## InGaZnO4 in the amorphous state, O atom (bonded to 1 In, 1 Ga and 1 Zn; 3.62 Å from the defect) at an O vacancy holding one H (charge -1; as H on metal; the missing O was bonded to 2 In and 1 Ga; nearest metals In at 1.9 Å, In at 2.5 Å, Ga at 3.1 Å, Ga at 3.7 Å and Ga at 3.8 Å)
r2SCAN results
remark: not checked against measurements; a learned potential made the glass; it may ionize in a larger cell; metals trap two of the electrons, and in HSE06 such forms are almost never as stable as charge +1; without the cell's charged background, about 0.2 eV higher per unit of positive charge; with the core hole its sign may differ
O 1s XPS binding energy shift (initial-state approximation) referenced to the mean of all O sites in the defect-free film: -0.26 eV
initial-state contribution to the O 1s binding energy shift, referenced to the same atom with no defect present: -0.01 eV